DFT results

Within r²SCAN, Ag4 Cu1 Ga7 [P-3m1, No. 164] is found to have an electrons per atom (filled shells, Ga 4p) of 2.1 and a band centre from the Fermi level (filled shells, Ga 4p) of -4.13 eV.
Within r²SCAN+rVV10, C13H9N3O6S4 [P-1, No. 2] is found to have an energy above hull of 541 meV/atom, a cohesive energy of 4.71 eV/atom and a density of 1.79 g/cm³.
Cl8 Cs1 H2 U1 [P-1, No. 2] was studied in r²SCAN+rVV10 shifted to the HSE06 gap, where its onset of direct absorption at 1 per μm equals 4.88 eV, its theoretical onset above band gap equals 1.11 eV, its onset of direct absorption at 10 per μm equals 5.06 eV, its direct absorption at 589 nm equals 0.00 per μm and its efficiency of an ideal solar cell 0.5 μm thick by direct absorption equals 0.0 %.
Cu3Sn3S8 [R-3m] was studied in r²SCAN, where its states at Fermi level with spin-orbit coupling equals 0.26 per eV per atom.
Within r²SCAN+rVV10, K6GeBr8 [R-3] is found to have a theoretical band gap of 3.9 eV.
B2 Cs1 F8 Na1 [R-3, No. 148] was studied in r²SCAN, where its mean Bader charge (Cs) equals 0.96 e, its mean Bader charge (Na) equals 0.92 e, its mean Bader charge (B) equals 2.52 e and its mean Bader charge (F) equals -0.86 e.
A15 Mo3Al [Pm-3n, No. 223] was studied in r²SCAN (remark: metallic, and in good metals electrons carry most of the heat), where its electronic thermal conductivity by Wiedemann Franz at 300 K equals 34 W/(m K), its bulk over shear modulus equals 1.82, its longitudinal sound speed equals 6.89 km/s, its transverse sound speed equals 3.88 km/s, its mean sound speed equals 4.32 km/s, its Debye temperature equals 520 K and its minimum lattice thermal conductivity equals 1.3 W/(m K).
Within r²SCAN+rVV10, GdOBr [P4/nmm] is found to have a field gradient Vzz (Gd) of 14.7 ×10²¹ V/m², a field gradient's asymmetry (Gd) of 0.00, a quadrupole coupling size (Gd) of 453 MHz, a highest NQR line (Gd) of 226 MHz, a field gradient Vzz (O) of 0.74 ×10²¹ V/m² and a field gradient's asymmetry (O) of 0.00.